HSE06 ΔSCF on r2SCAN geometries run on cubic Y2O3 in No. 206, Va_O-Va_Y, charge -3, on the Y site with 6 O at 2.28 Å, atom: Y with 5 O at 2.21 to 2.42 Å, 2.3 Å from the defect (remark: such values missed their lab check, which had only other elements) finished: yttrium 3d core-electron binding energy minus its value at the same site in the defect-free lattice = -1.65 eV, Y 3d BE shift referenced to the mean over Y sites in the pristine host = -1.68 eV